Simulation summary

| formula | symmetry | system | method | remark | result |
|---|---|---|---|---|---|
| Hg solute atom in the Σ7 (321)/[-111] symmetric tilt GB in face-centred cubic Al | - | on an Al site at a distance of 0.5 Å from the grain boundary plane, 1 solute atom per 1.19 nm² of boundary | r2SCAN | this method missed its lab check | segregation energy from substitutional solution in bulk aluminum (negative when the solute is bound) -0.52 eV |
| amorphous In-Zn oxide (In:Zn = 1:3) | - | O atom (bonded to 1 In and 3 Zn; 3.08 Å from the defect) at an O vacancy holding one H (charge +1; as H on metal; the missing O was bonded to 2 In and 2 Zn; nearest metals Zn at 1.8 Å, In at 2.2 Å, In at 2.4 Å, Zn at 2.6 Å and Zn at 3.0 Å) | HSE06 on r2SCAN geometries | such values missed their lab check; a learned potential made the glass | NQCC C_Q for ¹⁷O 2.64 MHz |
| aqueous [AgI(H2O)] | - | linear, singlet | B3LYP-D4/C-PCM with no outer waters | - | O-H bond distance (most positive H) 0.972 Å; zero-point energy 64.4 kJ/mol; coordination number of Ag 2 |
| Mo(110) with a terrace Br coverage of 3.6 nm⁻² | - | etch step *MoBr3 + *Br → MoBr4(g) (the Mo is an adatom, and takes Br from the terrace), simulation cell with a 1.12 nm² cross-section parallel to the surface | r2SCAN+rVV10 | the initial surface has a lower form; the open-shell product is less sure | ZPVE correction to the reaction energy to the isolated products -0.03 eV |
| gas-phase dissociative electron attachment e⁻ + AsH2Me → AsHMe⁻ + H | - | - | r2SCAN-D4//ωB97X-D3(BJ) | not checked against measurements | thermodynamic threshold energy at 0 K 2.18 eV |
| amorphous InGaZnO4 generated with a cooling rate of 270 K/ps | - | Zn atom (bonded to 4 O at 1.93 to 2.12 Å), defect-free, melt-quenched sample 7 | r2SCAN | such values missed their lab check; a learned potential made the glass | ⁶⁷Zn quadrupolar coupling constant C_Q 26.5 MHz; quadrupolar asymmetry parameter ηQ 0.60 |
| amorphous SiO2 with 4.1 OH per nm² | - | band of the bend of OH bonded to Si (one mode per cell) at the reacting site after the step O-H* + SiPh(OMe)3 → O-SiPh(OMe)2* + MeOH, 1.5 nm² cell | r2SCAN+rVV10 | one small patch, and a learned potential made the glass; the product may have lower forms | share of the assigned vibration in the band 71 % |
| zinc-blende SiGe | F-43m | Y on Si's site, an ordered alloy, in its lowest form at each charge | HSE06 | not checked against measurements | defect level E(+1/0) − Ev, hydrostatic strain with ΔV/V₀ = -1.5% 0.161 eV; defect level E(+1/0) − Ev, hydrostatic strain with ΔV/V₀ = +1.5% 0.110 eV; Fermi level above EV at which the stable charge state changes between +1 and 0, for the lowest-energy defect orientation at +1% strain under uniaxial stress along [110] 0.135 eV |
| ferroelectric orthorhombic HfO2 | - | carbon at the oxygen position, charge -1, spin 1/2, on the O site with 4 Hf at a mean 2.18 Å, about C1 symmetry, nucleus: C with 4 Hf at 2.13 to 2.21 Å, part of the defect and with the most spin | HSE06 | the electron may be partly the host's own | carbon-13 contact hyperfine coupling 30.4 MHz; anisotropic ¹³C HFC A_aniso (A∥ = A_iso + 2A_aniso) 59.1 MHz; Voronoi spin population of the atom 0.673 electrons; s contribution to the site's PAW-sphere spin magnetisation 0.016 electrons; net p-electron spin within the atom's projector augmented-wave sphere 0.342 electrons |
| RuH2(PF3)2 adsorbed on Al-terminated RuAl(100) precovered with 7.4 Al per nm² | - | 1.07 nm² cell | RPBE//rev-vdW-DF2 | the same calculation in rev-vdW-DF2 missed its lab check on clean surfaces | reaction energy to form it from solid ruthenium and gaseous HF, PH3 and H2 -4.69 eV |
| the gas-phase reaction TiF4 + H2S → TiF3(SH) + HF | - | - | transition-state theory on ωB97M(2)//PBE0-D3(BJ) | not checked against measurements; the saddle lies below the separated products; the barrier from the reactants' complex may be much higher | log10 of the reaction frequency per molecule (s⁻¹) in 100 Pa of co-reactant at 200 °C -6.2; log10 of the reaction frequency per molecule (s⁻¹) in 100 Pa of co-reactant at 300 °C -4.5; log10 of the reaction frequency per molecule (s⁻¹) in 100 Pa of co-reactant at 400 °C -3.4 |
| C14 Laves phase BaMg2 | - | r2SCAN-relaxed structure | PBEsol + Boltzmann transport with a constant relaxation time | the same calculation in r2SCAN missed its lab check on Hall coefficients for a constant mean free path; so anisotropic that a polycrystal's value can lie far from the mean | ordinary Hall coefficient for B ∥ a and ωcτ ≪ 1 at 295 K (RH < 0 for electrons) 5.83 ×10⁻¹⁰ m³/C; ordinary weak-field Hall coefficient at 295 K with the field along the c axis (negative for electron-like carriers) 4.07 ×10⁻¹⁰ m³/C; orientation-averaged normal Hall coefficient at 295 K (low field, negative for n-type conduction) 5.25 ×10⁻¹⁰ m³/C |
| cyclo[CH2CH2CH2CH2CH2]* → cyclo[CH2CH2CH2CH2CH]* + H* on Ru(10-15) | - | - | harmonic transition-state theory on optB88-vdW//rev-vdW-DF2 | the same calculation in rev-vdW-DF2 missed its lab check on barriers | log₁₀ of the forward rate constant kf (s⁻¹) at 200 °C 10.8; log₁₀ of the forward rate constant kf (s⁻¹) at 300 °C 11.1; log₁₀ of the forward rate constant kf (s⁻¹) at 400 °C 11.3; log10 of the site-normalized backward rate constant in s⁻¹ at unit coverages, 300 °C 5.8; reactive sticking coefficient at 300 °C (log10) 0.0 |
| single Re atom on free-standing graphene with an O-doped divacancy (4 rim C atoms replaced by O) | - | - | rev-vdW-DF2 on r2SCAN+rVV10 geometries | the same calculation in r2SCAN+rVV10 missed its lab check; a lower state that displaces an atom of the sheet isn't counted | most favourable site energy, adatom on the perfect sheet taken as zero -2.52 eV |
| gas-phase reaction Ti(NMe2)3(hfac) → Ti(NMe2)3 + hfac | - | hfac: hexafluoroacetylacetonato | a collision-limit estimate on ωB97M(2)//PBE0-D3(BJ) | not checked against measurements | log10 of the upper limit to the high-pressure-limit rate constant (s⁻¹) at 200 °C -31.9; log10 of the upper limit to the high-pressure-limit rate constant (s⁻¹) at 300 °C -22.6; log10 of the upper limit to the high-pressure-limit rate constant (s⁻¹) at 400 °C -16.0 |
| an interstitial H2 molecule in amorphous In-Ga-Zn oxide (In:Ga:Zn = 5:1:6) | - | - | HISS | a learned potential made the glass; not checked against measurements | site-to-site standard deviation of the lowest barrier for splitting H2 into one metal-bonded hydrogen and a hydroxyl group in a single hop (sites beside voids, charge 0) 0.25 eV; site-to-site standard deviation of the lowest activation energy for a single H2 hop (sites beside voids, charge 0) 0.37 eV |
| non-crystalline In-Ga oxide of metal composition In:Ga = 2:1 | - | O atom (bonded to 3 In and 1 Ga at 1.97 to 2.25 Å), defect-free, melt-quenched sample 2 | r2SCAN | such values missed their lab check; a learned potential made the glass | NQCC C_Q for ¹⁷O 2.28 MHz; quadrupolar asymmetry parameter ηQ 0.58 |
| gas-phase reaction BF3(SMe2) → BF3 + Me2S | - | - | a collision-limit estimate on PBE0-D3(BJ) | not checked against measurements | log10 of the upper limit to the high-pressure-limit rate constant (s⁻¹) at 200 °C 12.6 |
| gas-phase reaction SbCl2Br → SbCl2 + Br | - | - | PBE0-D3(BJ) | - | Sb-Br bond length to the leaving ligand in the reactant 2.489 Å; Wiberg-Mayer bond order to the leaving group (total) 0.92; reciprocal of the compliance constant of the bond that breaks 183 N/m; q_Bader(LG), reactant (LG = leaving group) -0.46 e; vertical electronic dissociation energy (unrelaxed fragments) 292 kJ/mol |
| N + Au system (two neutral atoms in free space) | - | lowest-lying state found, unrestricted orbitals | scalar-relativistic r2SCAN | - | ⟨S^2⟩ at 1.1 Å separation 2.01; ⟨S^2⟩ at 1.2 Å separation 2.01; ⟨S^2⟩ at 1.3 Å separation 2.01; ⟨S^2⟩ at 1.4 Å separation 2.02; ⟨S^2⟩ at 1.5 Å separation 2.02; ⟨S^2⟩ at 1.6 Å separation 2.02 |
| Si36N22C28H54 model of a-SiCN:H at 39 at% H | - | reaction Si-H + HBr → Si-Br + H2 of one molecule with one Si-H bond, local environment of one typical 1.5 Å bond: 1 H, 1 N and 2 C around the attacked Si, 1 Si on the leaving H | rev-vdW-DF2 on r2SCAN+rVV10 geometries | not checked against measurements; the glass is a bond-switching model | ΔE(free molecule + empty glass → pre-reaction complex) -0.52 eV |
| *AlH(CH3)F → *AlH(CH3) + *F on Al3Ta(110) (Al-terminated) | - | - | r2SCAN+rVV10//rev-vdW-DF2 | this method puts whole depositions too far uphill | reaction energy with each species adsorbed separately 0.75 eV |
| amorphous MoO3 with 4.1 OH per nm² (a model of molybdenum's native oxide), carrying the product of Mo(CO)6 → Mo(CO)5* + CO | - | reaction Mo(CO)5* + H2 → Mo(CO)4(H2)* + CO, 1.46 nm² slab cell, gas phase at 10 Pa | transition-state theory on rev-vdW-DF2//r2SCAN+rVV10 | not checked against measurements; from a constrained structure, not a true saddle; one patch of a glass that a learned potential made; the precursor's own reaction is doubtful; with estimated vibrations | common logarithm of the forward reaction rate coefficient (per second, from the adsorbed state) at 250 °C -1.8 |
| non-crystalline In-Zn oxide of metal composition In:Zn = 1:1 | - | O atom (bonded to 3 In and 1 Zn; 3.59 Å from the defect) at interstitial H (charge -1; as a hydroxyl; nearest metals Zn at 2.4 Å, Zn at 2.5 Å, In at 2.5 Å, In at 2.6 Å and In at 2.7 Å) | r2SCAN | such values missed their lab check; a learned potential made the glass; it may ionize in a larger cell; metals trap two of the electrons, and in HSE06 such forms are almost never as stable as charge +1; includes a lasting rearrangement of the glass | NQCC C_Q for ¹⁷O 2.36 MHz; quadrupolar asymmetry parameter ηQ 0.48 |
| gaseous GaMe2(NMe3)⁺ | - | singlet, cation of: dimethyl(trimethylamine)gallium | ωB97X-D3(BJ) | - | distance from central Ga to ligand C 1.934 Å; d(Ga–N) 2.052 Å; C–Ga–C interatomic angle 142 deg; bond angle ∠(C–Ga–N) 109 deg |
| clean monoclinic ZrO2(-111) surface | - | surface O atom (bonded to H and 2 Zr; 0.1 Å above the adsorbate-free surface's top heavy atom) beside reacted HBr (split into Br (on Zr) and H (on O)), adsorbate coverage of 0.75 per nm² | r2SCAN+rVV10 | other products may be lower | O–H bond length 0.97 Å; minimum O–Zr bond length 2.17 Å; largest bonded O–Zr distance 2.19 Å |
| self-standing TiO2(001) film of 6 cationic layers derived from the bulk brookite structure | - | Miller indices refer to a 9.2 × 5.4 × 5.1 Å cell, 1 O per 50 Å² cell on each surface replaced by 2 F each | r2SCAN+rVV10 | not checked against measurements; these methods wrongly put other TiO2 phases below rutile | energy relative to the bulk rutile (P42/mnm) phase and free HF and H2O at 0 K 163.6 meV per cation; excess energy of the underlying bulk polymorph over bulk rutile (P42/mnm) -15.8 meV per cation |
| F loss from C2F5I⁺ to give CF3CFI⁺ in the gas phase | - | parent molecule: pentafluoroiodoethane | ωB97M-V//ωB97X-D3(BJ) | not checked against measurements | dissociation energy D_0 3.35 eV |
| N on O's site in amorphous Ga2O3 | - | at an O site originally bonded to Ga at 1.82 Å, Ga at 1.87 Å, Ga at 2.16 Å | HSE06 (relaxed in HSE06) | a learned potential made the glass; not checked against measurements, and a related check on crystals missed; one site in one model | effective electron correlation energy (U) -0.28 eV |
| rutile TiO2/ZrO2 (100) superlattice | - | bilayer period of 5 + 1 cation planes, mechanically free, symmetry P2 | r2SCAN+rVV10 | not checked against measurements; the rutile cell can't hold a distortion that may lower it | average bond length at the Ti sites 1.959 Å; shortest Ti bond length 1.899 Å; Ti effective coordination number 5.9; largest Ti displacement magnitude u_max from ideal positions 0.14 Å; average bond length at the Zr sites 2.069 Å; shortest Zr bond length 2.049 Å |
| bare Cu(111) surface | - | inhibitor layer of chlorotrimethylsilane (bound by SiMe3Cl → SiC3H9* + Cl*), cell footprint 1.48 nm² | r2SCAN+rVV10 | this method missed its lab check on layers' densities and losses; this layer may not form | saturation density of molecules, until sites are exhausted or further molecules bind over 0.5 eV more weakly than the first 2.0 molecules per nm² |
| amorphous mixed oxide of indium, gallium and zinc in the atomic proportions 2:1:3 | - | In atom (neighbours O at 2.07, 2.16, 2.26, 2.29 and 2.60 Å; nearest metal Zn at 2.97 Å; 1.76 Å from the defect) with the most spin in its sphere at an O vacancy (charge +1; the missing O was bonded to 2 In and 2 Zn; nearest metals In at 1.8 Å, Zn at 1.8 Å, Zn at 2.4 Å, In at 2.4 Å and Zn at 3.7 Å) | r2SCAN | not checked against measurements; a learned potential made the glass; it may ionize in a larger cell; this method's Ga and In couplings were 30 to 70% too small in two measured radicals; the isotropic part lacks core polarization; this form is never the stable one in HSE06 | isotropic ¹¹⁵In HFCC 3213 MHz; principal hyperfine parameter Aii of ¹¹⁵In (smallest in magnitude) 3134 MHz; ¹¹⁵In hyperfine interaction along the principal axis of second-strongest coupling 3136 MHz; principal hyperfine parameter Aii of ¹¹⁵In (largest in magnitude) 3370 MHz |